First-principles data

## ScGaB$_2$N$_4$ [P-42m], +1.6% axial strain along [110] at fixed cross-section
SCAN results
m$_h$* (harmonic average over directions): 1.275 m0
E$_{strain}$: 2.524 meV/atom
tension-positive uniaxial stress: 5.657 GPa

## In$_2$O$_3$ [C2/m], under biaxial strain of +1% in the (100) plane
r²SCAN+D4 results
remark: doubtful
m$_h$* (harmonic average over directions): 2.338 m0